| formula | functional | remark | SD over sites of the (+1/-1) CTL (hydridic H only at q = -1) [eV] |
|---|---|---|---|
| interstitial H in amorphous In-Ga-Zn oxide (In:Ga:Zn = 1:1:2) | HISS | a learned potential made the glass; not checked against measurements | 0.22 |